First-principles data

crystal, space group, system, theory, remark, result
MnTe4, P4/mcc, -, PBEsol+SOC, not the ground state, average DOS within approximately ±0.4 eV of the Fermi level 0.629 states/eV per atom; maximum atom-resolved spin moment 2.960 μ_B; maximum absolute site-resolved orbital moment m_orb 0.043 μ_B
CrB-type nickel monoboride, -, "fluorine dopant on a boron site, site fraction 1/12", r2SCAN-L, -, average DOS within approximately ±0.4 eV of the Fermi level 0.370 states/eV per atom
Y3VPd12, P4/mmm, "neutral palladium vacancy (site 5 of 5), 32-atom simulation cell", DFT (r2SCAN), -, average DOS within approximately ±0.4 eV of the Fermi level 0.469 states/eV per atom
NbMoCuAl3, P63mc, -, HSE03, -, average DOS within approximately ±0.4 eV of the Fermi level 0.297 states/eV per atom
TiCoSi, P-62m, -, BEEF-vdW, -, average DOS within approximately ±0.4 eV of the Fermi level 0.726 states/eV per atom
Pd8Al7Ga, Fd-3m, far pair, DFT (PBEsol), -, average DOS within approximately ±0.4 eV of the Fermi level 0.339 states/eV per atom; pair interaction energy E_int (negative values indicate attraction) 0.016 eV
6R-tantalum(IV) selenide, -, "sulfur dopant on a selenium site (site 2 of 4), site fraction 1/16", DFT-LDA, -, average DOS within approximately ±0.4 eV of the Fermi level 0.527 states/eV per atom
Ca2Zn7In, C222, "Li substituting for Zn (site 3 of 5), 1 in 21", r2SCAN+D3(BJ), -, average DOS within approximately ±0.4 eV of the Fermi level 0.411 states/eV per atom
NiAuAgIn2, P3m1, "neutral Ag-on-In antisite (next to 3 Ag, 3 Au, 3 In and 2 Ni), 30-atom cell", HSE12, -, average DOS within approximately ±0.4 eV of the Fermi level 0.346 states/eV per atom
Fe3Co5, R-3m, "neutral iron vacancy (site 2 of 2), 32-atom simulation cell", DFT (PBEsol), -, average DOS within approximately ±0.4 eV of the Fermi level 0.952 states/eV per atom; spin polarisation near the Fermi level -64.68 %; total spin moment m_s of the cell 63.65 μ_B; maximum atom-resolved spin moment 2.742 μ_B
NbNi7, P-6m2, "neutral Ni vacancy (site 3 of 3), 24-atom cell", r2SCAN+SOC, "doubtful: the average over energy may be far from the value at the Fermi level itself, and can even change the other way", average DOS within approximately ±0.4 eV of the Fermi level 1.353 states/eV per atom
BaGaSnSb3, P21/m, "neutral antimony vacancy (next to 2 Ba, 3 Ga and 1 Sn), 24-atom simulation cell", DFT-LDA, -, average DOS within approximately ±0.4 eV of the Fermi level 0.365 states/eV per atom